[DFT-r2SCAN] La2OsSiAs [P4/nmm, tetragonal], (001) surface: E_surf = 0.47 J m-2
[r2SCAN+rVV10] ScAg2Al [Fm-3m]: magnetic moment = 0.00 Bohr magnetons per atom
[DFT-HSE06] Rb2CaHf11N16 [P-3m1, trigonal]: calculated smallest direct band-gap energy Eg,dir = 2.62 eV
[HSE06, with the vacuum from r2SCAN+rVV10] InGa(BO3)2 [R-3, rhombohedral], (10-14) surface, against: GaAs: IP (HSE06) = 8.92 eV, HSE06 electron affinity = 3.42 eV
[DFT-PBE] Ag epilayer grown at 0.5 monolayers/s on a (100)-oriented Ag substrate at 255 K: terrace migration energy Em = 0.434 eV, total barrier for downward step crossing = 0.500 eV
[VASP (PBEsol with hybrid band edges)] Na-doped SnSe (10^19 cm⁻³) grown at 600 °C with an anion share of 1: log₁₀(p/cm⁻³) = 19.51, log10 of the compensating charge density in cm⁻³ = 15.14, base-10 logarithm of the equilibrium solubility in cm⁻³ = 20.26, supersaturation expressed as a chemical potential difference = -0.391 eV
[r2SCAN+rVV10] CrUO5(SO4) [P-1, triclinic]: calculated density = 4.47 g/cm³, E_hull (compound itself excluded from the hull) = 30 meV per atom, atomization energy per atom = 5.33 eV atom⁻¹
[DFT-r2SCAN] La3Rh4Ge4 [I4/mmm]: highest magnetic moment on any atom = 0.18 μ_B, saturation magnetisation μ_0M_s = 0.05 T, absolute spin polarisation at the Fermi level = 40 %, energy change from FM to the most stable non-FM ordering = 13.4 meV per magnetic atom
[TASK] ThPBr [Pmmn, orthorhombic]: calculated TASK lowest direct band gap minus fundamental band gap = 0.04 eV
[DFT-r2SCAN] Y2NiPt [Fm-3m, cubic], (110) surface, NM calculation: E_vac − EF = 3.21 eV
[r2SCAN+rVV10] K3Au3As2 [P-3m1, trigonal]: magnetic moment = 0.00 Bohr magnetons per atom
[r2SCAN+rVV10] AgIn2I3 [R-3]: volume per atom = 33.8 A^3/atom
[DFT-r2SCAN] Ni6InSb [I4/mmm, tetragonal]: calculated density = 9.69 g/cm³, E_hull (compound itself excluded from the hull) = 45 meV per atom, atomization energy per atom = 4.18 eV atom⁻¹, electronic DOS g(EF) = 0.60 per eV per atom
[VASP (PBE)] Cu on Rh(100), at 360 K and 0.5 ML/s: terrace migration energy Em = 0.561 eV, total barrier for downward step crossing = 0.402 eV, log₁₀ of the island number density in cm⁻² = 12.83, seed-layer fraction not covered at 1 monolayers = 7.52 %, fraction of atoms exchanged into the seed layer = 0.0 %
[DFT-HSE06] LaBiO3 [P4/nmm]: calculated electronic band gap = 1.10 eV
[DFT-PBE] Pd epilayer grown at 0.05 monolayers/s on a (100)-oriented Pd substrate at 480 K: terrace migration energy Em = 0.730 eV